DFT results

r²SCAN+rVV10 gives H2/Ru(0001), clean surface (molecularly adsorbed at 0.99 per nm²) (remark: partly dissociated, with a bond stretched by over 18%; at best metastable, as a reacted form is lower in r2SCAN+rVV10) an adsorbate charge state from Bader charge analysis (net charge, electron gain negative) of -0.07 e and a ΔΦ of -0.19 eV.

rev-vdW-DF2 predicts that CH3CH2O adsorbed on Mo(110) precovered with 5.3 Br per nm² (1.12 nm² cell) (remark: the layer rearranges into a higher form than its reference, and a lower one may exist) has a sum of net atomic Bader charges over the adsorbate of -0.60 e, a Δφ on adsorption of -0.39 eV and a highest-frequency harmonic mode of the adsorbate of 3020 cm^-1.